First-principles data

dissociative ionization of gaseous WO₂(OH) into WO(OH) + O⁺ + 2 e⁻ by electron impact by CCSD(T)//ωB97X-D3(BJ) (remark: not checked against measurements; a large triples correction) → thermochemical reaction threshold ΔE(0 K) 20.71 eV